Computed values

formula  symmetry  system  method  volume per atom [Å3/atom]
Hf2N3Ti2  C2/m  -  r2SCAN  12
AlOSc3  Pm-3m  -  r2SCAN  17
AlGeO3  P-3  -  HSE06  11
BaBi2  Cmcm  -  PBEsol  35
Si25Sn4  I-4  treated as non-magnetic  r2SCAN  22
AsHMg2  I-42d  -  r2SCAN  19
Zn4Se5  C2  -  r2SCAN+rVV10  23
Cu3SeTaTe3  R3m  -  r2SCAN+rVV10  25